formula, system, functional, remark, segregation energy from a substitutional site in bulk RuAl (negative if bound) [eV]
Cl substituting for Ru at the Σ5 (210)[001] symmetric tilt grain boundary in CsCl-type RuAl, "substituting for Ru 1.2 Å from the boundary plane, one solute atom per 1.19 nm²", r2SCAN meta-GGA, not checked against measurements; the solute relaxes over 1 Å off that site, -0.13